La₂RhPtZn₄ in No. 38 by DFT-r2SCAN → absorption cross section per unit volume of a small sphere in water from 400 to 700 nm 15 μm²/μm³, absorption cross section per unit volume of a small sphere in water from 700 to 1350 nm 6.3 μm²/μm³
Sr₂InN in No. 63 by r2SCAN+rVV10 → absorption cross section per unit volume of a small sphere in water from 400 to 700 nm 22 μm²/μm³, absorption cross section per unit volume of a small sphere in water from 700 to 1350 nm 7.8 μm²/μm³
Mg2ZnIn8 in P4/mmm by DFT-r2SCAN → absorption cross section per unit volume of a small sphere in water from 400 to 700 nm 4.2 μm²/μm³, absorption cross section per unit volume of a small sphere in water from 700 to 1350 nm 1.2 μm²/μm³
ZrGa3Al2 in Cmmm by DFT-r2SCAN → absorption cross section per unit volume of a small sphere in water from 400 to 700 nm 8.5 μm²/μm³, absorption cross section per unit volume of a small sphere in water from 700 to 1350 nm 3.2 μm²/μm³